Crystal	Space group	System	Method	Result
(10$\bar{1}$0) Zr$_{3}$O surface	R$\bar{3}$c	6.5 Å thick film	r2SCAN+rVV10	work function 3.12 eV
tetragonal IrV	-	$\mathrm{Sn_{Ir}}$, site fraction 1/16	DFT (PBEsol)	density of states within about 0.4 eV of the Fermi level 0.948 states/eV per atom